{"compound": "monoclinic Ni₂PdPt", "space_group": "C2/m", "method": "r2SCAN", "density of states within about 0.2 eV of the Fermi energy [states/eV per atom]": 0.664, "mean magnitude of the group velocity on the Fermi surface [10⁵ m/s]": 4.512, "DOS spin polarization near E_F [%]": -51.83, "max. atomic spin moment m_s [Bohr magnetons]": 0.943}
{"compound": "Pt2Si", "space_group": "P-62m", "system": "+3.6% uniaxial strain along [0001], other dimensions held", "method": "r2SCAN+rVV10", "density of states within about 0.2 eV of the Fermi energy [states/eV per atom]": 0.207, "strain energy [meV/atom]": 14.11, "σ_uniaxial (tensile > 0) [GPa]": 8.340}